Simulation summary

- SiH$_{3}$CH$_{3}$* → CH$_{3}$* + SiH$_{3}$* step on Si-terminated Mo$_{3}$Si(110) already holding 3.7 PF$_{3}$* per nm², lateral cell area: 1.35 nm²: rev-vdW-DF2 (remark: the layer rearranges into a higher form than its reference, and a lower one may exist) C-Si distance in the transition state (breaking bond) 2.25 Å, magnitude of the transition state's imaginary frequency (rigid slab) 275 cm-1, net Bader charge on the adsorbate in the transition state -0.48 e, zero-point correction to the forward barrier -0.05 eV
- reaction SiH3CH3* → CH3* + SiH3* on Si-terminated PtSi(011) (axes b < a < c) precovered with 5.1 F per nm², lateral cell area: 1.58 nm²: rev-vdW-DF2 C-Si distance in the transition state (breaking bond) 2.84 Å, magnitude of the transition state's imaginary frequency (rigid slab) 184 cm-1, net Bader charge on the adsorbate in the transition state 0.32 e, zero-point correction to the forward barrier -0.03 eV